Calculated properties

PET-OMat-S (machine-learned potential) gives Hg2MgZn3S6 [Cm] (+6.75% shear strain between [001] and [010]) an energy relative to the unstrained cell of 6.913 meV/atom and a shear stress of 1.421 GPa.

CHGNet 0.3.0+D3(BJ) (machine-learned potential) predicts that cubic calcium metasilicate perovskite [Pm-3m] (under biaxial strain of +4.5% in the (110) plane) has an energy relative to the unstrained cell of 50.30 meV/atom and a mean in-plane stress, positive in tension of 18.73 GPa.